We ran optB88-vdW//rev-vdW-DF2 on CH₃O/Ru(0001) precovered with dmpd at a density of 1.3 nm⁻² (1.59 nm² cell, dmpd: 2,4-dimethylpentadienyl) (remark: the same calculation in rev-vdW-DF2 missed its lab check on clean surfaces; the clean surface's cell may differ in width) and found that its change in adsorbate binding energy from the clean surface (positive = weakened, negative = strengthened) is 0.15 eV.

When CH2OH adsorbed on Mo(321) precovered with 1.2 PhEt per nm² (1.67 nm² cell, PhEt: ethylbenzene) is calculated with r2SCAN+rVV10//rev-vdW-DF2 (remark: the same calculation in rev-vdW-DF2 missed its lab check on clean surfaces; the clean surface's cell may differ in width), the change in adsorbate binding energy from the clean surface (positive = weakened, negative = strengthened) is 0.10 eV.

We ran RPBE//rev-vdW-DF2 on H₂O on EtCp-precovered Ir(111) (1.9 EtCp/nm²) (cell cross-section 1.61 nm^2) (remark: the same calculation in rev-vdW-DF2 missed its lab check on clean surfaces; the clean surface's cell may differ in width; it binds differently on the clean surface) and found that its change in adsorbate binding energy from the clean surface (positive = weakened, negative = strengthened) is 0.09 eV.

When O2 adsorbed on Rh(111) precovered with 9.9 CO per nm² (1.01 nm² cell) is calculated with RPBE//rev-vdW-DF2 (remark: the same calculation in rev-vdW-DF2 missed its lab check on clean surfaces; an adsorbed state may be short-lived), the change in adsorbate binding energy from the clean surface (positive = weakened, negative = strengthened) is 1.02 eV.